First-principles data

Crystal	Symmetry	System	Theory	Remark	Result
MoTiSe2Te2	P3m1	-	r²SCAN+D3(BJ)	-	density of states within about 0.4 eV of the Fermi level 0.310 states/eV per atom
Ti3Mo5N8	Pmm2	N-site H (site 4 of 4), 6.25% H	r²SCAN+rVV10	-	density of states within about 0.4 eV of the Fermi level 0.344 states/eV per atom
TaNb2C3	P-3m1	Nb-site W, 1 in 8	rSCAN	-	density of states within about 0.4 eV of the Fermi level 0.330 states/eV per atom
VNiSi	F-43m	neutral Ni interstitial, 24-atom cell	PBEsol	doubtful	density of states within about 0.4 eV of the Fermi level 0.996 states/eV per atom; spin polarisation near the Fermi level 49.69 %